Calculated properties

formula	space group	system	method	remark	result
ordered Mg$_{0.5}$Hg$_{0.5}$S	Pna2$_1$	-	r2SCAN meta-GGA	-	averaged Mg self-IFC 109 N/m; averaged Hg self-IFC 68 N/m; averaged S self-IFC 119 N/m
CaZn$_2$F$_6$	P$\bar{3}$1m	-	r2SCAN meta-GGA	without LO-TO splitting	ω$_{max}$(Γ) 458 1/cm
GdTa$_7$O$_{19}$	P$\bar{6}$c2	evaluated at temperature T = 300 K	r2SCAN meta-GGA	-	median phonon mean free path for heat conduction 8.6 nm; median group velocity of heat-carrying phonons 2.7 km/s; median phonon scattering time for heat-carrying modes 4.2 ps
BiSeBr	Pnma	evaluated at temperature T = 300 K	r²SCAN+rVV10	-	median phonon mean free path for heat conduction 12 nm; median group velocity of heat-carrying phonons 1.3 km/s; median phonon scattering time for heat-carrying modes 9.4 ps